First-principles data

With MACE-MPA-0 (machine-learned potential), we obtain for K2TaRuO6 (Fm-3m) (remark: not the ground state) a lowest optical phonon at the zone centre (negative if imaginary) of 140.4 cm⁻¹.

With PET-OMat-S+D3(BJ) (machine-learned potential), we obtain for Na₅NpO₆ (C2/m, No. 12) (+1.5% (100) biaxial strain) an energy relative to the unstrained cell of 2.189 meV/atom and a mean in-plane stress, positive in tension of 1.806 GPa.